formula & space group & case & method & remark & result \\
\hline
Be2 S5 Zn3 & R3m, No. 160 & +2.4% uniaxial strain along [0001] & HSE06 & - & a 3.652 Å; lattice constant c 46.40 Å; mass per unit volume 3.481 g/cm3; mean distance to the closest neighbouring atom 2.222 Å; d$_{min}$(Be–first shell) 2.110 Å; maximum distance from Be to its first-shell neighbors 2.213 Å \\
Cs1 Na1 O4 Os1 & I$\bar{4}$, No. 82 & -1% uniaxial strain along [001] & r²SCAN & - & E$_{strain}$ 0.164 meV/atom; longitudinal stress in uniaxial tension (+) or compression (−) -0.163 GPa \\
Pd7 Tl1 & Fm$\bar{3}$m, No. 225 & - & rev-vdW-DF2 & - & electronic density of states near the Fermi level (within about 0.2 eV) 1.461 states/eV per atom \\
C$_3$H$_5$N$_9$ & P$\bar{1}$, No. 2 & -3% biaxial strain in the (001) plane & r²SCAN+D3(BJ) & doubtful & hole effective mass (harmonic mean over directions) 5.219 m0 \\
In1 Ni9 Sn2 & P$\bar{6}$m2, No. 187 & - & r²SCAN & doubtful: it includes the strain energy of another functional's geometry & formation energy per atom 0.37 eV atom⁻¹ \\
Cd7 Se6 Te1 & C2/m, No. 12 & - & PET-OMat-S (machine-learned potential) & - & lowest zone-center optical phonon frequency (negative if imaginary) -40.29 cm^-1 \\
Ge1 Pd7 Si6 & P4/mmm, No. 123 & - & MACE-MPA-0 (machine-learned potential) & - & volume 14.6 A^3/atom \\
Co4 Ga2 Ir1 Ni1 & R$\bar{3}$m, No. 166 & - & OFR2 & doubtful: it includes the strain energy of another functional's geometry & formation energy per atom -0.06 eV atom⁻¹ \\
Co3Ga2Ge & Cmmm & spins ferromagnetic & BEEF-vdW & - & calculated bandgap 0.00 eV \\
Co1 Mn1 Pt1 Sn1 & F$\bar{4}$3m, No. 216 & - & r²SCAN & - & formation energy per atom -0.40 eV atom⁻¹ \\
C1 Hf4 N1 Si2 & P$\bar{3}$m1, No. 164 & - & r²SCAN & - & mass per unit volume 10.94 g/cm3; mean distance to the closest neighbouring atom 2.389 Å; a 3.237 Å; lattice constant c 13.31 Å; ⟨d⟩ from the Hf site to its 3 NNs 2.260 Å \\
Pb4 S1 Se2 Te1 & P2/m, No. 10 & - & PET-OMAD-S (machine-learned potential) & - & Voigt–Reuss–Hill shear modulus 22.44 GPa; VRH Young's modulus 58.17 GPa; Poisson's ratio from the Hill-averaged bulk and shear moduli 0.296; polycrystalline longitudinal elastic wave velocity v$_l$ 3.078 km/s; transverse wave speed c$_T$ in a polycrystalline solid 1.656 km/s; θ$_D$^el 179.0 K \\
B4 Co3 Fe4 Pd1 & Amm2, No. 38 & +1.8% shear strain between [100] and [010] & PBEsol & - & calculated bandgap 0.00 eV \\
O6 Ru2 V1 & P4$_2$/mnm, No. 136 & - & HSEsol & - & electronic density of states near the Fermi level (within about 0.4 eV) 0.279 states/eV per atom \\
BaHgAsF & P4/nmm & at 4.5 GPa & HSE06 & - & calculated minimum direct energy gap 0.257 eV \\
In4GaAlP6 & Cm & on the lattice of In4GaAlAs6 & PBEsol & - & electron effective mass m* 0.03 m0 \\
Cu2 O4 Pd1 Pt1 & P2/m, No. 10 & - & BEEF-vdW & - & electronic density of states near the Fermi level (within about 0.2 eV) 0.773 states/eV per atom \\
Ca1 Cu4 P2 & P4$_2$/mnm, No. 136 & - & r²SCAN & - & a 7.256 Å; lattice constant c 3.777 Å; mass per unit volume 5.949 g/cm3; mean distance to the closest neighbouring atom 2.430 Å \\
Ba1 Fe2 Si1 & P6$_3$/mmc, No. 194 & - & r²SCAN & doubtful & lowest zone-center optical phonon frequency (negative if imaginary) 32.15 cm^-1 \\
Mg2 O6 Sc1 Ta1 & R3, No. 146 & - & MACE-MPA-0 (machine-learned potential) & without LO-TO splitting & highest phonon wavenumber at q = 0 (without LO–TO splitting) 758 cm^-1 \\
Al6 Co2 Nb1 & Fmmm, No. 69 & on the lattice of NbRu2Al6 & PBEsol & - & mean distance to the closest neighbouring atom 2.550 Å; ⟨d⟩ from the Co site to its 14 NNs 2.825 Å \\
Ba2 O9 Sr1 Ti3 & Amm2, No. 38 & -4.5% biaxial strain in the (010) plane & r²SCAN & - & hole effective mass (harmonic mean over directions) 1.163 m0 \\
Mg2 Pb1 Se1 Te2 & Cm, No. 8 & - & OFR2 & - & electron effective mass m* 0.64 m0 \\
Ge3 Si4 Sn1 & Amm2, No. 38 & at 1 GPa & HSE06 & - & a 3.982 Å; b lattice parameter 7.991 Å; lattice constant c 11.29 Å; mass per unit volume 4.150 g/cm3; mean distance to the closest neighbouring atom 2.416 Å; d$_{min}$(Sn–first shell) 2.526 Å \\